Computed values

compound & symmetry & method & result & expt. \\
\hline
Sr₃Au₂Sn₂ & C2/m & r2SCAN meta-GGA & a-axis lattice constant 11.92 Å; lattice parameter b 4.753 Å; cell parameter along the c axis 8.081 Å; density 6.876 g cm⁻³; average distance from each atom to its closest neighbor 3.022 Å; lattice parameter β (conventional cell) 109.3 degrees & - \\
AgCd₂GaS₂Se₂ & Cm & r2SCAN meta-GGA & a-axis lattice constant 15.10 Å; lattice parameter b 4.075 Å; cell parameter along the c axis 7.269 Å & - \\
Bi4Ge3O12 & I-43d & r2SCAN meta-GGA & a-axis lattice constant 10.54 Å & a = 10.52 Å \\
LaBiO₂Br₂ & P4mm & DFT (PBEsol) & a-axis lattice constant 4.018 Å; cell parameter along the c axis 7.635 Å; density 7.270 g cm⁻³; average distance from each atom to its closest neighbor 2.631 Å; mean nearest-neighbour (NN) distance of lanthanum for a coordination number of 4 2.378 Å & - \\
MgCdHg₆S₈ & P-42m & r2SCAN meta-GGA & a-axis lattice constant 5.890 Å; cell parameter along the c axis 11.76 Å & - \\
Ga₃AlAs₂Sb₂ & Cm & r2SCAN meta-GGA & a-axis lattice constant 13.89 Å; lattice parameter b 4.191 Å; cell parameter along the c axis 7.245 Å; density 5.035 g cm⁻³; average distance from each atom to its closest neighbor 2.511 Å; lattice parameter β (conventional cell) 100.1 degrees & - \\
Zr₂Sn & P6₃/mmc & r2SCAN meta-GGA & a-axis lattice constant 5.061 Å; cell parameter along the c axis 5.974 Å; density 7.548 g cm⁻³; average distance from each atom to its closest neighbor 2.944 Å; minimum atomic pair distance r_min 2.922 Å & - \\
Ag₂HgGeTeSSe₂ & P1 & DFT (PBEsol) & a-axis lattice constant 5.950 Å; lattice parameter b 5.938 Å; cell parameter along the c axis 7.203 Å; density 6.421 g cm⁻³; average distance from each atom to its closest neighbor 2.442 Å; mean nearest-neighbour (NN) distance of sulfur for a coordination number of 4 2.472 Å & - \\